Calculated properties

Compound, Symmetry, System, Method, Remark, Result, expt.
tetragonal Mg3PbO4, I4mm, -, PBE+D3(BJ), -, average electron effective mass 0.88 m₀, -
trigonal PdNi2, P-3m1, -, revPBE, -, magnetic moment 0.56 μB/atom, -
(010)-oriented orthorhombic LiBC5 surface, Amm2, d_slab = 15.3 Å, GGA-PBE, -, specific surface energy 3.18 J/m², -
trigonal Mo2Co2NiSi4, P3m1, -, GGA-PBEsol, -, elastic stiffness c33 333.9 GPa; elastic stiffness c44 58.62 GPa, -
(001)-oriented rutile vanadium dioxide surface, P42/mnm, d_slab = 4.2 Å, GGA-PBEsol, -, specific surface energy 1.64 J/m², -
NaCl-type calcium sulphide, -, -, GGA-PBEsol, -, Voigt–Reuss–Hill shear modulus 42.16 GPa; Young's modulus (Voigt–Reuss–Hill average) 102.9 GPa; elastic stiffness c11 138.8 GPa; elastic stiffness c12 22.69 GPa; elastic stiffness c44 33.95 GPa; polycrystalline Poisson's ratio ν (Hill average) 0.221, -
tetragonal YPbPS, P4/mmm, "neutral native S interstitial (S_i), 32-site supercell", GGA-PBEsol, -, "near-Fermi-level density of states (DOS, window half-width ≈ 0.4 eV) 0.084 states/eV per atom", -
SbSBr, Pnma, -, DFT-LDA, -, theoretical widest gap in the density of states around EF 1.572 eV; theoretical energy separation between the highest filled and lowest empty states 1.572 eV, "optical gap = 2.2 eV (approximate, light absorption)"
(010)-oriented monoclinic Zn2SSe surface, Cm, d_slab = 5.8 Å, GGA-PBEsol, -, theoretical minimum vertical band gap 2.481 eV, -
Ga2CS, R3m, -, HSE06@PBE, -, theoretical band gap 1.69 eV, -
(110)-oriented cubic MoCoSi surface, F-43m, d_slab = 3.9 Å, r2SCAN meta-GGA, -, "near-Fermi-level density of states (DOS, window half-width ≈ 0.2 eV) 0.508 states/eV per atom; DOS spin polarization near EF -9.21 %; largest local magnetic moment (spin contribution) 0.546 Bohr magnetons", -
(001)-oriented orthorhombic calcium bromide surface, -, d_slab = 10.8 Å, revTPSS, doubtful: it includes the strain energy of another functional's geometry, specific surface energy 0.33 J/m², -
orthorhombic Sc2AlN3, Immm, -, PET-OMat-S (machine-learned potential), -, cell volume per atom 10.6 Å^3/atom, -
TiNiSi, F-43m, "(110) surface, 5.9 Å film", GGA-PBE, -, ⟨dNN⟩ 2.341 angstrom; extent of the slab's atomic coordinates along the surface normal 3.934 angstrom; minimum nearest-neighbour distance 2.324 angstrom, -
Mo4SeS3Te4, -, ultrathin sheet, GGA-PBEsol, -, a-axis length 6.659 angstrom; thickness d from the bottommost to the topmost atom 3.532 angstrom, -
SnGeO4, Cmmm, "neutral Ge vacancy, 24-atom cell", GGA-PBEsol, doubtful, net spin magnetic moment per cell 3.988 Bohr magnetons, -
Li2TaNbO6, R3, -, GGA-PBEsol, -, cell volume per atom 11.1 Å^3/atom, -
trigonal lanthanum yttrium oxide, P3m1, "neutral O monovacancy (V_O) (12-fold site), 30-atom simulation cell, with respect to the elemental phases", vdW-DF, doubtful: it includes the strain energy of another functional's geometry, formation energy 6.87 eV, -
trigonal NiAl2, P-3m1, "Al-site Ge (Ge_Al), sublattice concentration 1/18", DFT-LDA, -, substitution energy E_sub 0.41 eV, -
SnSi2Ge3, I-4m2, -, GLLB-SC, -, average electron effective mass 0.21 m₀, -
(100)-oriented tetragonal Sc3AlN4 surface, I4/mmm, d_slab = 11.0 Å, GGA-PBEsol, -, electron affinity χ 3.31 eV, -
Zn2SiO4, I-42d, -, GGA-PBEsol, -, theoretical widest gap in the density of states around EF 2.563 eV; theoretical energy separation between the highest filled and lowest empty states 2.563 eV, "Zn2SiO4 (willemite, R-3): band gap = 5.4 eV"
(10-10)-oriented hexagonal Ta2NbN3 surface, P-62m, d_slab = 8.9 Å, GGA-PBE, -, electron work function 4.46 eV, -
Au2Pb, Fd-3m, "neutral Au vacancy, 24-atom cell, Pb-rich", optB86b-vdW, -, formation energy 0.67 eV, -